Calculated properties

Crystal; Case; Functional; Remark; Optical effective mass of the valence-band holes [m_0]; Bare plasma energy [eV]
crystalline InP (F-43m) containing 6.25 Ge_P impurities per hundred P sites (1.2×10²¹ cm⁻³); neutral dopants in a periodic supercell, lattice constants fixed at the undoped r2SCAN+rVV10 values, without SOC; HSE06 on r2SCAN geometries; "this method missed its lab check; the mass is rough, as the band is strongly mixed"; 0.498; 1.84
Tl-substituted SiGe (F-43m, 1.56% Tl occupancy on the Ge site, 3.7×10²⁰ cm⁻³); long-range-ordered alloy, regularly spaced neutral dopants, constrained to the pristine r2SCAN cell, no SO coupling; LAK on r2SCAN geometries; the same calculation in HSE06 missed its lab check; 0.346; 1.21
crystalline silicon (Fd-3m) doped to 1.5×10²¹ cm⁻³ with substitutional gallium (3.12 atomic percent); periodic neutral impurities, r2SCAN lattice of the undoped host, spin-orbit coupling neglected; TASK on r2SCAN geometries; the same calculation in HSE06 missed its lab check; 0.359; 2.44
2H-phase MoS2 (P63/mmc) with 2% V-for-Mo substitution (dopant concentration 3.7×10²⁰ cm⁻³); layered bulk, periodic dopants (q = 0), undoped r2SCAN+rVV10 cell, w/o SOC; TASK on r2SCAN+rVV10 geometries; the same calculation in HSE06 missed its lab check; 0.770; 0.813